Relaxed structures from a DFT study of a Ga vacancy near the interface of pseudomorphic Al0.25Ga0.75N on GaN(0001)

They can include metastable forms and reference structures, such as a clean host or a free molecule. Learned potentials proposed many of the starting structures, and made any amorphous part.

A periodic cell (Al40Ga279N320, net moment 3 μB), relaxed in HSE06:
639
Lattice="12.7344 11.0283 0 -12.7344 11.0283 0 0 0 25.7721" pbc="T T T"
N -0.001 1.84 0.71
N -4.779 4.594 0.711
N -1.591 4.595 0.711
N 1.589 4.595 0.711
N 4.776 4.595 0.711
N -6.368 7.352 0.667
N -3.185 7.355 0.712
N -0.001 7.353 0.667
N 3.183 7.355 0.711
N 6.366 7.352 0.668
N -11.142 10.108 0.71
N -7.962 10.108 0.711
N -4.774 10.108 0.711
N -1.595 10.109 0.712
N 1.592 10.109 0.712
N 4.772 10.109 0.712
N 7.959 10.108 0.711
N 11.139 10.108 0.71
N -9.552 12.866 0.666
N -6.368 12.869 0.711
N -3.185 12.867 0.668
N -0.001 12.869 0.712
N 3.182 12.866 0.668
N 6.366 12.869 0.712
N 9.549 12.866 0.666
N -4.778 15.622 0.712
N -1.591 15.622 0.712
N 1.589 15.622 0.712
N 4.776 15.622 0.712
N -3.185 18.382 0.711
N -0.001 18.38 0.666
N 3.183 18.382 0.711
Ga -3.185 3.671 1.333
Ga -0.001 3.677 1.345
Ga 3.183 3.671 1.332
Ga -4.781 6.436 1.335
Ga -1.588 6.437 1.334
Ga 1.586 6.437 1.333
Ga 4.779 6.437 1.334
Ga -9.552 9.19 1.345
Ga -6.368 9.185 1.333
Ga -3.185 9.191 1.348
Ga -0.001 9.185 1.335
Ga 3.182 9.191 1.348
Ga 6.366 9.185 1.335
Ga 9.549 9.19 1.346
Ga -11.139 11.95 1.332
Ga -7.965 11.95 1.332
Ga -4.772 11.95 1.334
Ga -1.598 11.95 1.335
Ga 1.595 11.95 1.335
Ga 4.769 11.95 1.335
Ga 7.962 11.95 1.334
Ga 11.136 11.95 1.332
Ga -6.368 14.705 1.346
Ga -3.185 14.699 1.335
Ga -0.001 14.704 1.348
Ga 3.182 14.699 1.335
Ga 6.366 14.704 1.348
Ga -4.782 17.464 1.335
Ga -1.589 17.464 1.334
Ga 1.586 17.464 1.333
Ga 4.779 17.464 1.334
Ga -0.001 20.213 1.332
N -3.185 3.674 3.291
N -0.002 3.677 3.298
N 3.183 3.675 3.29
N -4.778 6.434 3.292
N -1.591 6.435 3.292
N 1.589 6.436 3.291
N 4.776 6.435 3.292
N -9.552 9.189 3.298
N -6.367 9.187 3.291
N -3.185 9.191 3.301
N -0.001 9.189 3.293
N 3.182 9.191 3.301
N 6.365 9.188 3.292
N 9.548 9.189 3.298
N -11.142 11.948 3.291
N -7.961 11.949 3.29
N -4.774 11.948 3.292
N -1.595 11.949 3.293
N 1.592 11.949 3.293
N 4.772 11.949 3.293
N 7.959 11.948 3.291
N 11.139 11.949 3.29
N -6.368 14.705 3.299
N -3.185 14.702 3.293
N -0.001 14.705 3.301
N 3.182 14.702 3.293
N 6.366 14.704 3.301
N -4.779 17.462 3.293
N -1.592 17.462 3.292
N 1.589 17.462 3.291
N 4.777 17.462 3.292
N -0.002 20.215 3.29
Ga -0.002 1.838 3.924
Ga -4.776 4.596 3.929
Ga -1.595 4.597 3.926
Ga 1.591 4.598 3.924
Ga 4.774 4.597 3.927
Ga -6.368 7.352 3.932
Ga -3.185 7.352 3.929
Ga -0.001 7.353 3.932
Ga 3.182 7.352 3.929
Ga 6.366 7.353 3.932
Ga -11.145 10.108 3.924
Ga -7.958 10.109 3.924
Ga -4.777 10.11 3.929
Ga -1.592 10.11 3.929
Ga 1.589 10.11 3.929
Ga 4.775 10.11 3.929
Ga 7.956 10.11 3.928
Ga 11.14 10.109 3.923
Ga -9.551 12.867 3.927
Ga -6.367 12.866 3.927
Ga -3.185 12.866 3.933
Ga -0.001 12.866 3.93
Ga 3.182 12.867 3.933
Ga 6.366 12.865 3.929
Ga 9.548 12.867 3.929
Ga -4.776 15.624 3.929
Ga -1.594 15.624 3.929
Ga 1.591 15.624 3.929
Ga 4.773 15.624 3.929
Ga -3.186 18.379 3.928
Ga -0.002 18.379 3.929
Ga 3.182 18.378 3.926
N -0.003 1.838 5.883
N -4.776 4.595 5.886
N -1.595 4.597 5.883
N 1.591 4.598 5.88
N 4.775 4.596 5.884
N -6.368 7.352 5.888
N -3.185 7.352 5.886
N -0.002 7.353 5.888
N 3.182 7.353 5.886
N 6.365 7.352 5.888
N -11.144 10.108 5.883
N -7.957 10.108 5.88
N -4.777 10.11 5.886
N -1.593 10.11 5.886
N 1.59 10.11 5.886
N 4.774 10.11 5.886
N 7.956 10.109 5.886
N 11.138 10.107 5.879
N -9.551 12.867 5.885
N -6.367 12.867 5.884
N -3.185 12.866 5.888
N -0.001 12.866 5.887
N 3.182 12.867 5.888
N 6.365 12.866 5.886
N 9.547 12.867 5.884
N -4.777 15.623 5.887
N -1.594 15.623 5.887
N 1.591 15.624 5.887
N 4.774 15.623 5.886
N -3.186 18.379 5.886
N -0.002 18.378 5.885
N 3.183 18.377 5.883
Ga -3.185 3.676 6.523
Ga -0.002 3.682 6.512
Ga 3.182 3.681 6.514
Ga -4.776 6.433 6.523
Ga -1.594 6.434 6.522
Ga 1.591 6.435 6.522
Ga 4.773 6.434 6.523
Ga -9.548 9.187 6.512
Ga -6.367 9.19 6.522
Ga -3.184 9.191 6.522
Ga -0.001 9.192 6.523
Ga 3.182 9.191 6.522
Ga 6.365 9.191 6.522
Ga 9.547 9.189 6.521
Ga -11.144 11.947 6.505
Ga -7.956 11.944 6.514
Ga -4.777 11.947 6.523
Ga -1.593 11.948 6.523
Ga 1.59 11.948 6.523
Ga 4.774 11.948 6.523
Ga 7.956 11.947 6.522
Ga 11.137 11.944 6.512
Ga -6.369 14.704 6.523
Ga -3.186 14.705 6.523
Ga -0.002 14.705 6.523
Ga 3.182 14.705 6.523
Ga 6.366 14.704 6.523
Ga -4.777 17.461 6.523
Ga -1.594 17.46 6.522
Ga 1.591 17.461 6.523
Ga 4.774 17.46 6.522
Ga -0.006 20.216 6.512
N -3.182 3.675 8.479
N 0.001 3.681 8.468
N 3.179 3.68 8.468
N -4.775 6.432 8.479
N -1.592 6.433 8.478
N 1.591 6.435 8.478
N 4.772 6.433 8.479
N -9.546 9.19 8.468
N -6.367 9.189 8.478
N -3.184 9.19 8.481
N -0.001 9.192 8.479
N 3.182 9.192 8.481
N 6.365 9.19 8.478
N 9.547 9.189 8.48
N -11.145 11.946 8.475
N -7.959 11.942 8.468
N -4.778 11.947 8.479
N -1.593 11.948 8.479
N 1.59 11.948 8.479
N 4.774 11.948 8.479
N 7.957 11.947 8.478
N 11.138 11.942 8.466
N -6.372 14.702 8.482
N -3.187 14.705 8.479
N -0.001 14.706 8.481
N 3.182 14.706 8.479
N 6.367 14.704 8.481
N -4.779 17.46 8.479
N -1.594 17.461 8.478
N 1.591 17.465 8.48
N 4.775 17.462 8.478
N -0.008 20.218 8.466
Ga 0.001 1.835 9.078
Ga -4.773 4.594 9.117
Ga -1.591 4.596 9.117
Ga 1.591 4.598 9.113
Ga 4.769 4.595 9.118
Ga -6.367 7.351 9.113
Ga -3.184 7.351 9.116
Ga -0.002 7.354 9.113
Ga 3.182 7.353 9.116
Ga 6.365 7.352 9.113
Ga -11.145 10.112 9.078
Ga -7.958 10.108 9.113
Ga -4.777 10.11 9.116
Ga -1.592 10.111 9.116
Ga 1.589 10.111 9.116
Ga 4.774 10.111 9.116
Ga 7.955 10.11 9.115
Ga 11.14 10.108 9.112
Ga -9.557 12.863 9.081
Ga -6.371 12.862 9.118
Ga -3.185 12.866 9.113
Ga -0.001 12.866 9.116
Ga 3.182 12.868 9.114
Ga 6.366 12.865 9.116
Ga 9.551 12.864 9.114
Ga -4.778 15.622 9.117
Ga -1.595 15.624 9.116
Ga 1.591 15.626 9.117
Ga 4.774 15.624 9.116
Ga -3.187 18.377 9.116
Ga -0.003 18.382 9.114
Ga 3.184 18.381 9.117
N -0.195 1.946 10.999
N -11.147 9.888 10.999
N -9.366 12.974 11.001
N -4.772 4.595 11.074
N -1.598 4.607 11.074
N 1.593 4.608 11.072
N 4.773 4.606 11.075
N -6.365 7.349 11.068
N -3.186 7.352 11.073
N -0.002 7.357 11.068
N 3.183 7.354 11.073
N 6.366 7.355 11.068
N -7.948 10.104 11.072
N -4.776 10.11 11.073
N -1.59 10.113 11.073
N 1.588 10.113 11.073
N 4.776 10.113 11.073
N 7.952 10.11 11.073
N 11.133 10.104 11.071
N -6.36 12.86 11.075
N -3.182 12.866 11.067
N 0 12.865 11.073
N 3.181 12.868 11.068
N 6.363 12.863 11.072
N 9.54 12.863 11.069
N -4.777 15.623 11.074
N -1.598 15.621 11.073
N 1.593 15.626 11.074
N 4.774 15.621 11.073
N -3.189 18.374 11.073
N -0.009 18.372 11.069
N 3.19 18.369 11.074
Ga -3.182 3.672 11.713
Ga 0.01 3.713 11.727
Ga 3.17 3.708 11.741
Ga -4.775 6.432 11.713
Ga -1.593 6.443 11.715
Ga 1.589 6.447 11.715
Ga 4.778 6.443 11.715
Ga -9.515 9.18 11.727
Ga -6.358 9.181 11.715
Ga -3.182 9.192 11.702
Ga -0.001 9.192 11.713
Ga 3.182 9.194 11.701
Ga 6.363 9.189 11.713
Ga 9.538 9.183 11.703
Ga -7.938 11.92 11.741
Ga -4.767 11.947 11.715
Ga -1.593 11.95 11.713
Ga 4.77 11.95 11.712
Ga 7.951 11.947 11.715
Ga 11.112 11.919 11.739
Ga 1.592 11.95 11.712
Ga -6.372 14.702 11.702
Ga -3.187 14.7 11.713
Ga -0.001 14.705 11.701
Ga 3.182 14.703 11.712
Ga 6.368 14.703 11.701
Ga -4.782 17.46 11.713
Ga -1.598 17.455 11.715
Ga 1.589 17.465 11.713
Ga 4.783 17.455 11.715
Ga -0.04 20.206 11.739
N -3.184 9.191 13.649
N 3.182 9.192 13.649
N -0.001 14.705 13.649
N 6.367 14.704 13.649
N -3.184 3.641 13.673
N -0.002 3.685 13.657
N 3.184 3.652 13.682
N -4.805 6.45 13.673
N -1.563 6.453 13.674
N 1.561 6.453 13.675
N 4.805 6.454 13.674
N -9.545 9.185 13.657
N -6.366 9.154 13.674
N -0.001 9.157 13.673
N 6.365 9.157 13.673
N 9.548 9.189 13.65
N -7.98 11.961 13.681
N -4.743 11.964 13.674
N -1.622 11.965 13.673
N 1.621 11.966 13.673
N 4.743 11.965 13.673
N 7.985 11.965 13.674
N 11.103 11.96 13.68
N -6.368 14.705 13.65
N -3.185 14.669 13.673
N 3.183 14.67 13.673
N -4.808 17.479 13.673
N -1.565 17.477 13.674
N 1.56 17.479 13.673
N 4.806 17.477 13.674
N -0.009 20.178 13.68
N -11.111 11.967 13.784
Ga 0.016 1.829 14.264
Ga -4.778 4.594 14.29
Ga -1.593 4.596 14.294
Ga 1.589 4.596 14.302
Ga 4.779 4.598 14.295
Al -6.367 7.351 14.278
Ga -3.185 7.355 14.292
Al -0.001 7.354 14.278
Ga 3.183 7.356 14.292
Al 6.366 7.354 14.278
Ga -11.143 10.129 14.264
Ga -7.96 10.107 14.301
Ga -4.774 10.108 14.292
Ga -1.594 10.109 14.291
Ga 1.592 10.11 14.29
Ga 4.772 10.11 14.291
Ga 7.959 10.109 14.292
Ga 11.138 10.107 14.301
Al -9.56 12.861 14.26
Ga -6.364 12.869 14.295
Al -3.183 12.866 14.277
Ga -0.001 12.869 14.29
Al 3.182 12.867 14.276
Ga 6.365 12.868 14.291
Al 9.548 12.867 14.28
Ga -4.778 15.622 14.291
Ga -1.592 15.621 14.291
Ga 1.589 15.623 14.29
Ga 4.777 15.621 14.291
Ga -3.186 18.381 14.292
Al -0.002 18.378 14.28
Ga 3.183 18.38 14.294
N -0.011 1.879 16.246
N -4.807 4.578 16.247
N -1.565 4.581 16.249
N 4.808 4.582 16.25
N -6.368 7.352 16.172
N -3.185 7.389 16.247
N -0.001 7.354 16.172
N 3.183 7.389 16.248
N 6.367 7.354 16.172
N -11.113 10.081 16.246
N -4.745 10.092 16.248
N -1.623 10.093 16.247
N 1.621 10.093 16.247
N 4.744 10.093 16.247
N 7.988 10.092 16.248
N -9.538 12.874 16.174
N -6.363 12.903 16.25
N -3.183 12.866 16.172
N -0.001 12.902 16.247
N 3.182 12.867 16.171
N 6.365 12.901 16.247
N 9.546 12.867 16.174
N -4.806 15.607 16.247
N -1.563 15.605 16.247
N 1.561 15.605 16.246
N 4.805 15.605 16.247
N -3.185 18.415 16.248
N -0.002 18.377 16.173
N 3.184 18.412 16.249
N 1.561 4.58 16.253
N -7.988 10.091 16.253
N 11.11 10.091 16.252
Al -0.003 3.674 16.845
Al -9.555 9.19 16.845
Al -3.184 9.191 16.847
Al 3.182 9.191 16.847
Al 9.55 9.19 16.849
Ga -11.136 11.952 16.821
Ga 11.137 11.955 16.849
Al -6.367 14.705 16.848
Al -0.001 14.705 16.846
Al 6.366 14.704 16.846
Ga 0.003 20.21 16.849
Ga -3.185 3.668 16.851
Ga 3.185 3.668 16.851
Ga -4.783 6.437 16.851
Ga -1.586 6.439 16.851
Ga 1.584 6.439 16.853
Ga 4.782 6.44 16.852
Ga -6.367 9.181 16.853
Ga -0.001 9.183 16.851
Ga 6.366 9.183 16.851
Ga -7.966 11.954 16.851
Ga -4.767 11.952 16.852
Ga -1.599 11.952 16.851
Ga 1.598 11.952 16.85
Ga 4.767 11.952 16.851
Ga 7.965 11.952 16.851
Ga -3.184 14.696 16.851
Ga 3.183 14.696 16.85
Ga -4.784 17.466 16.851
Ga -1.586 17.465 16.851
Ga 1.584 17.465 16.851
Ga 4.782 17.465 16.851
N -0.001 3.678 18.739
N -9.55 9.189 18.739
N -3.184 9.191 18.739
N 3.182 9.191 18.739
N 9.548 9.19 18.74
N -6.368 14.705 18.74
N -0.001 14.704 18.738
N 6.366 14.704 18.739
N -3.185 3.639 18.808
N 3.183 3.641 18.809
N -4.808 6.452 18.808
N -1.56 6.453 18.808
N 1.558 6.454 18.809
N 4.807 6.454 18.808
N -6.367 9.152 18.809
N -0.001 9.154 18.808
N 6.366 9.153 18.808
N -11.11 11.967 18.795
N -7.99 11.966 18.809
N -4.743 11.966 18.808
N -1.625 11.967 18.808
N 1.623 11.967 18.807
N 4.742 11.967 18.808
N 7.99 11.966 18.808
N 11.108 11.966 18.808
N -3.184 14.667 18.808
N 3.183 14.667 18.807
N -4.809 17.48 18.808
N -1.561 17.48 18.808
N 1.558 17.48 18.808
N 4.808 17.48 18.808
N -0.002 20.18 18.808
Ga 0.002 1.844 19.404
Ga -4.783 4.591 19.411
Ga -1.586 4.591 19.411
Ga 1.584 4.592 19.41
Ga 4.781 4.592 19.412
Al -6.368 7.352 19.411
Ga -3.185 7.36 19.411
Al -0.001 7.353 19.411
Ga 3.183 7.361 19.412
Al 6.366 7.353 19.411
Ga -11.137 10.109 19.403
Ga -7.967 10.105 19.41
Ga -4.769 10.106 19.412
Ga -1.599 10.106 19.412
Ga 1.598 10.106 19.411
Ga 4.768 10.106 19.411
Ga 7.965 10.106 19.412
Ga 11.135 10.106 19.409
Al -9.554 12.865 19.404
Ga -6.368 12.874 19.412
Al -3.184 12.867 19.411
Ga -0.001 12.875 19.411
Al 3.183 12.867 19.41
Ga 6.366 12.874 19.411
Al 9.55 12.866 19.41
Ga -4.783 15.62 19.412
Ga -1.586 15.62 19.411
Ga 1.584 15.62 19.411
Ga 4.781 15.62 19.411
Ga -3.185 18.388 19.412
Al -0.001 18.381 19.41
Ga 3.183 18.389 19.411
N -6.368 7.352 21.3
N -0.001 7.353 21.3
N 6.366 7.353 21.3
N -9.552 12.866 21.297
N -3.184 12.867 21.3
N 3.182 12.866 21.3
N 9.549 12.867 21.3
N -0.001 18.38 21.3
N -0.001 1.876 21.366
N -4.809 4.577 21.369
N -1.561 4.577 21.369
N 1.558 4.577 21.369
N 4.807 4.577 21.37
N -3.185 7.39 21.37
N 3.183 7.39 21.37
N -11.111 10.091 21.366
N -7.992 10.091 21.369
N -4.744 10.091 21.37
N -1.625 10.091 21.37
N 1.623 10.091 21.369
N 4.742 10.091 21.369
N 7.99 10.091 21.37
N 11.109 10.091 21.369
N -6.368 12.904 21.37
N -0.001 12.904 21.369
N 6.366 12.904 21.369
N -4.808 15.605 21.37
N -1.56 15.605 21.369
N 1.558 15.604 21.369
N 4.806 15.605 21.369
N -3.185 18.418 21.37
N 3.183 18.417 21.369
Ga -3.185 3.668 21.971
Al -0.001 3.676 21.971
Ga 3.182 3.667 21.97
Ga -4.784 6.438 21.972
Ga -1.585 6.438 21.972
Ga 1.583 6.438 21.972
Ga 4.782 6.438 21.972
Al -9.553 9.191 21.971
Ga -6.368 9.182 21.972
Al -3.185 9.191 21.973
Ga -0.001 9.182 21.972
Al 3.183 9.191 21.974
Ga 6.366 9.182 21.972
Al 9.55 9.191 21.973
Ga -11.136 11.952 21.968
Ga -7.968 11.952 21.97
Ga -4.769 11.952 21.972
Ga -1.6 11.952 21.972
Ga 1.598 11.952 21.972
Ga 4.767 11.952 21.972
Ga 7.965 11.952 21.972
Ga 11.135 11.952 21.969
Al -6.368 14.705 21.973
Ga -3.184 14.696 21.972
Al -0.001 14.705 21.973
Ga 3.183 14.696 21.972
Al 6.366 14.705 21.973
Ga -4.784 17.466 21.972
Ga -1.585 17.466 21.972
Ga 1.583 17.466 21.971
Ga 4.782 17.466 21.972
Ga 0 20.211 21.969
N -3.185 3.637 23.929
N 3.183 3.637 23.928
N -0.001 3.676 23.865
N -4.811 6.453 23.929
N -1.559 6.454 23.929
N 1.556 6.454 23.929
N 4.809 6.454 23.929
N -9.552 9.19 23.865
N -6.368 9.151 23.929
N -3.184 9.191 23.867
N -0.001 9.151 23.929
N 3.182 9.191 23.867
N 6.366 9.151 23.929
N 9.549 9.19 23.866
N -11.109 11.967 23.927
N -7.994 11.967 23.928
N -4.742 11.967 23.929
N -1.627 11.967 23.929
N 1.625 11.967 23.929
N 4.74 11.967 23.929
N 7.992 11.967 23.929
N 11.107 11.967 23.927
N -6.368 14.705 23.867
N -3.185 14.665 23.929
N -0.001 14.704 23.867
N 3.182 14.665 23.929
N 6.366 14.705 23.867
N -4.811 17.481 23.929
N -1.559 17.481 23.929
N 1.556 17.481 23.929
N 4.809 17.481 23.929
N -0.001 20.179 23.927
Ga -0.001 1.843 24.528
Ga -4.781 4.593 24.53
Ga -1.589 4.593 24.529
Ga 1.586 4.593 24.529
Ga 4.778 4.593 24.529
Al -6.368 7.352 24.539
Ga -3.185 7.358 24.53
Al -0.001 7.353 24.539
Ga 3.182 7.358 24.53
Al 6.366 7.352 24.54
Ga -11.139 10.107 24.528
Ga -7.965 10.107 24.529
Ga -4.772 10.107 24.53
Ga -1.597 10.107 24.531
Ga 1.595 10.107 24.531
Ga 4.77 10.107 24.531
Ga 7.962 10.107 24.53
Ga 11.137 10.107 24.528
Al -9.552 12.866 24.538
Ga -6.368 12.871 24.529
Al -3.185 12.867 24.54
Ga -0.001 12.872 24.531
Al 3.182 12.867 24.54
Ga 6.366 12.872 24.53
Al 9.55 12.866 24.538
Ga -4.781 15.621 24.53
Ga -1.589 15.621 24.53
Ga 1.586 15.621 24.53
Ga 4.779 15.621 24.53
Ga -3.185 18.386 24.53
Al -0.001 18.381 24.538
Ga 3.182 18.386 24.529
